First-principles data

compound, space group, case, method, remark, result
"GaEt3 adsorbed on bare Si(100), with buckled dimers (p(2×2))", -, "coverage 0.85 per nm², reacted: split into GaC4H10 (on Si) and C2H5 (on Si), 1 Ga-C bond opened", ωB97M-V//r²SCAN+rVV10, the same calculation in r2SCAN+rVV10 missed its lab check; other products may be lower, "reactive chemisorption energy, gas-phase reference (negative = exothermic) -3.28 eV"
interstitial H in amorphous Ga-Zn-O with an Ga/Zn atomic ratio of 2/1, -, site-averaged, DFT-HSE06, "a learned potential made the glass; probably too shallow; leaves out levels buried in the valence band, so may be too shallow", "ε_occ(H) − E_CBM, q = -1 -2.69 eV"
the reaction HI* → H* + I* on Mo(110), -, -, harmonic transition-state theory on RPBE//rev-vdW-DF2, the saddle is mainly another motion than the bond's breaking, "lg(k_fwd/s⁻¹) at 200 °C 12.1; lg(k_fwd/s⁻¹) at 300 °C 12.1; lg(k_fwd/s⁻¹) at 400 °C 12.2; log10 of the reverse rate constant in s⁻¹ at 300 °C, per site at unit coverages -8.0; log10 of the reactive uptake coefficient per gas-surface collision at T = 300 °C -0.6"
reaction Al(N(CH3)2)(hfac)* → Al(N(CH3)2)* + hfac* on Al-terminated θ-CuAl2(001), -, hfac: hexafluoroacetylacetonate, optB88-vdW//rev-vdW-DF2, this method puts whole depositions too far uphill; the surface itself rearranges, ΔE_rxn (species adsorbed separately) 0.28 eV
adsorbed O₃ on a bare monoclinic HfO₂ (001) surface, -, "intact molecule, surface coverage 0.95 nm^-2", r²SCAN+rVV10, "the surface is metastable, as it has a lower form; at best metastable, as a reacted form is lower in r2SCAN+rVV10; a bond of the surface opens", "electronic adsorption energy ΔE_ads, exothermic negative -1.88 eV"
non-crystalline SiO₂ carrying 4.1 OH per nm² of surface, -, "C atom (in a molecule with no bond to the surface; bonded to 3 H and Hf; C-Hf 2.27 Å) of intact adsorbed HfCp2Me2, adsorbed at a surface density of 0.69 × 10¹⁴ per cm²", HSE06 ΔSCF on r²SCAN+rVV10 geometries, "its lab check passed, but had no case like this; one small patch, and a learned potential made the glass; the surface is metastable, as it has a lower form", "C 1s core ionization energy (relative to the vacuum level of the surface with no adsorbate, calibrated using one experimental peak) 288.61 eV"
"O vacancy in the interface region of SiO₂ on Si(001), model 2", -, "layer: amorphous SiO₂, distance from interface 1: 1.4 Å, bonded atoms: 2 Si", DFT-r2SCAN, one site in one model; shallow levels aren't counted, stable defect charge state q from VBM to CBM of Si 0.00 e
amorphous Ga-Zn-O with Ga:Zn = 1:1, -, "O atom (neighbours Ga at 1.82 Å (which has 3 O), Ga at 1.86 Å (4 O), Zn at 2.00 Å (4 O); 2.88 Å from the defect) at an O vacancy holding one H (charge 0; as H on metal; the missing O was bonded to 1 Ga and 2 Zn; nearest metals Zn at 1.5 Å, Zn at 2.1 Å, Ga at 2.7 Å, Ga at 3.0 Å and Ga at 3.4 Å)", LAK on r²SCAN geometries, not checked against measurements; a learned potential made the glass; this form is never the stable one in HSE06, one-third of the trace of the ¹⁷O hyperfine tensor -52.6 MHz; smallest-magnitude principal value of the ¹⁷O hyperfine tensor -36.6 MHz; ¹⁷O hyperfine coupling Ayy (intermediate-magnitude principal value) -37.1 MHz; oxygen-17 principal hyperfine parameter A of largest magnitude -83.9 MHz
GaN (gallium(III) nitride), #186, "Sb_Ga at the (0001) extrinsic stacking fault, defect charge of 0", PBEsol on r²SCAN geometries, not checked against measurements; a lower structure may be missing, "ΔE_seg (site adjacent to the fault plane, nearest position, negative = segregation favored) -0.022 eV; segregation energy at the lowest-energy site near the fault (negative = bound) -0.053 eV"
layered hexagonal (held flat) GaN with La on 16.7% of the cation sites, -, "clamped to the wurtzite phase's (0001) plane at -1% biaxial strain, one quasi-random Ga40La8N48 cell", DFT-r2SCAN, not checked against measurements, lattice parameter a 3.289 angstrom; lattice constant c 5.793 angstrom
α-Al2O3, R-3c, "Rh on Al's site, net spin 1 μB at charge -3 and 0 μB at charge -4", HISS, "one charge is never the lowest (negative U); an unsure charge correction; such barriers missed their lab check, and real ones can be far lower", "classical electron trapping barrier from configuration-coordinate potential energy curves, defect charge -3 before capture 0.11 eV; ΔEb for e⁻ capture (Marcus), initial charge state -3 0.08 eV"
amorphous oxide with a metal composition of In:Ga:Zn = 5:1:6, -, "O atom (neighbours Zn at 2.05 Å (which has 5 O), In at 2.12 Å (5 O), In at 2.17 Å (5 O), Zn at 2.19 Å (4 O); 2.44 Å from the defect) at an O vacancy holding two H (charge 0; as two H on metals; the missing O was bonded to 1 In and 3 Zn; nearest metals Zn at 1.9 Å, Zn at 1.9 Å, In at 2.1 Å, Zn at 2.2 Å and In at 3.6 Å)", DFT-r2SCAN, such values missed their lab check; a learned potential made the glass, oxygen-17 quadrupolar coupling C_Q -3.11 MHz; quadrupolar asymmetry 0.76
gas-phase reaction In(allyl) → In + allyl, -, -, ωB97M(2)//PBE0-D3(BJ), not checked against measurements; spin-orbit coupling is treated only roughly, BDE_298 188.8 kJ mol⁻¹
single Al adatom at a close-packed step on Al(100), -, -, transition-state theory on PBEsol with r²SCAN+rVV10's prefactor, "the same calculation in r2SCAN+rVV10 missed its lab check on barriers; the prefactor is assumed, and may be tenfold off", push-out rate per path for descending the step at 25 °C 2.9e+07 s⁻¹; push-out rate per path for descending the step at 100 °C 3.6e+08 s⁻¹; push-out rate per path for descending the step at 250 °C 6.4e+09 s⁻¹; push-out rate per path for descending the step at 400 °C 3.2e+10 s⁻¹
one Sn atom adsorbed on free-standing monolayer graphene with a pentagon-heptagon grain boundary of tilt angle 21.8°, -, -, HSE06+rVV10 on r²SCAN+rVV10 geometries, the same calculation in r2SCAN+rVV10 missed its lab check, "binding energy at the global-minimum site with respect to the free atom, positive if bound 0.91 eV; ETS − E_free atom for penetration through the sheet 7.12 eV; energy of the lowest-energy site referenced to the adatom on the pristine sheet -0.45 eV; saddle-point energy for permeation through the sheet, relative to an adatom on the pristine sheet 7.57 eV"
monoclinic HfO₂(001)/amorphous SiO₂ stack, -, Si atom (bonded to 3 O at 1.67 to 1.70 Å and 1 Hf at 2.79 Å; 1.7 Å from the defect's centre; 0.6 Å into the amorphous SiO2 from the interface) at an O vacancy (charge 0; 0.5 Å into the monoclinic HfO2 from the interface) in a stack, DFT-HSE06, one small model of the interface, ground-state IAO charge of Si 1.09 e
"a-SiOₓ, x = 1.5, with a single Al interstitial", -, "charge +1, Fermi level at the gap centre, ⟨lowest-energy site⟩ averaged over the simulation cells", DFT-r2SCAN, not checked against measurements; the glass is a bond-switching model, heat of solution relative to bulk Al 1.66 eV; solution energy referenced to the isolated Al atom -1.92 eV
h-BN, P63/mmc, "N on B's site next to interstitial H, at the measured lattice, charge +1, C3v symmetry, local vibrational mode: the only one, mainly a stretch of N-H", DFT-HSE06, -, harmonic vibrational frequency 2990 cm⁻¹
Ru atom inserted into amorphous WN, -, "largest interstitial voids as initial sites, relaxed, arithmetic mean over sites", DFT-r2SCAN, not checked against measurements; a learned potential made the glass, heat of solution relative to bulk Ru 0.81 eV
(101) twin boundary of monoclinic ZrO₂, -, -, DFT-r2SCAN, not checked against measurements; a lower structure may exist, W_sep 2.84 J m-2
B-tantalum(V) oxide, #15, interstitial copper, DFT-HSE06, a lower state may be missing; this method missed its lab check on levels, "spectral width of the emission at room temperature (h⁺ capture, initial q = +1) 0.72 eV"
gas-phase F-loss channel [InF(NH₂)₂]⁺ → [In(NH₂)₂]⁺ + F, -, -, ωB97M-V//ωB97X-D3(BJ), not checked against measurements, energy of dissociation at 0 K 2.50 eV
removal of one neutral SiH₃ fragment from the free Si₂H₅Cl⁻ ion to leave SiH₂Cl⁻, -, parent molecule: chlorodisilane, ωB97M-V//ωB97X-D3(BJ), not checked against measurements, energy of dissociation at 0 K 1.50 eV
β-Si₃N₄(0001) surface with 6.0 NH₂ and 6.0 NH groups per nm², -, "In atom (in CH5InN; bonded to N and C, and to 3 N of the surface) of the adsorbed product of the step N-InMe2* + NH3 → N-InMe(NH2)* + CH4 (earlier: InMe3 binds at N-H and loses Me as CH4), adsorbed at a surface density of 0.67 × 10¹⁴ per cm²", HSE06 ΔSCF on r²SCAN+rVV10 geometries, "its lab check passed, but had no case like this; its calibration, in a metal, may not carry over; the product may have lower forms", "In 3d5/2 core ionization energy (relative to the vacuum level of the surface with no adsorbate, calibrated using one experimental peak) 448.01 eV"
Ge-O hydrolysis step in acidic wet etching of GeO₂ (modeled by the Ge(OH)₂F-OGe(OH)₃ cluster) with aqueous H₃O⁺, -, "3 additional explicit water molecules, 1 M etchant, associative mechanism", ωB97M-V/C-PCM//B3LYP-D4, "this method missed its lab check; the change with temperature is unreliable; probably too high, as the hydronium must stay beside the bond", decadic logarithm of the Eyring–Polanyi rate per bond in s⁻¹ at 80 °C with etchant at 1 mol dm⁻³ 1.9; decadic logarithm of the Eyring–Polanyi rate per bond in s⁻¹ at 160 °C with etchant at 1 mol dm⁻³ 1.7
gas-phase dissociative electron attachment e⁻ + InMe2(NC4H8) → InMe2⁻ + NC4H8, -, ligand: pyrrolidino, ωB97M-V//ωB97X-D3(BJ), not checked against measurements, 0 K thermochemical threshold energy 1.42 eV
adsorbed CH₂OH on Rh(111) with preadsorbed CO at 9.9 per nm², -, cell cross-section 1.01 nm^2, r²SCAN+rVV10//rev-vdW-DF2, the same calculation in rev-vdW-DF2 missed its lab check on clean surfaces; the slab's lower magnetic state isn't used, "energy of formation from CH₄(g), H₂O(g) and H₂(g) 1.28 eV; ΔΔE_ads vs. clean surface (positive = weaker binding) 0.40 eV"
Si-doped tetragonal Hf₀.₅Zr₀.₅O₂ (P42/nmc) with 9.38% of the cation sites substituted, -, "0 GPa, Zr₁₅Hf₁₄Si₃O₆₄ quasirandom supercell, single configuration", DFT-HSE06, "not checked against measurements; the tetragonal cell is distorted, and is tetragonal only on average", shortest edge length of the pseudo-cubic unit cell 5.030 angstrom; intermediate edge length of the pseudocubic cell 5.033 angstrom; longest edge of the pseudocubic cell 5.249 angstrom
an interstitial N2 molecule in amorphous In2O3, -, "Fermi level at the conduction band minimum, against N2 gas", HSE06 (relaxed in HSE06), a learned potential made the glass; not checked against measurements; without dispersion, standard deviation of the formation energy across sites adjacent to voids in charge state 0 0.26 eV
"HBr/a-InGaZnO₄ (coverage 7.7 nm⁻², clean starting surface)", -, 1.16 nm^2 surface supercell, r²SCAN+rVV10, "a rebuilt layer, which a real surface needn't reach; one patch of a glass that a learned potential made", "mean net atomic charge (Bader) before modification, surface Zn that gains 1 added Br neighbors 1.30 e; mean net atomic charge (Bader) after modification, surface Zn with 1 added Br neighbors 1.25 e; ⟨d(Zn–O)⟩ of the intact back bonds before modification for surface Zn bonded to 1 of the added Br atoms 1.929 angstrom; mean Zn–O back-bond length after modification, intact back bonds of surface Zn bonded to 1 added Br 1.946 angstrom"
amorphous In-Zn-O with In:Zn = 1:5, -, "Zn atom (neighbours O at 1.97, 2.11, 2.21 and 2.41 Å; H at 1.62 Å; nearest metal Zn at 2.70 Å; 1.62 Å from the defect) at interstitial H (charge -1; as H on metal; nearest metals Zn at 1.6 Å, In at 2.1 Å, Zn at 2.6 Å, Zn at 3.2 Å and Zn at 3.2 Å)", r²SCAN ΔSCF, "not checked against measurements; a learned potential made the glass; usually not the lowest form at this charge; without the cell's charged background, about 0.2 eV higher per unit of positive charge", zinc 2p core-level binding energy minus its mean value in the film without defects 0.67 eV
InP (indium(III) phosphide), -, "vacancy-assisted diffusion of substitutional aluminum on indium sites, path: the lowest for long-range travel, charge -3", DFT-PBEsol, -, activation energy for migration 1.90 eV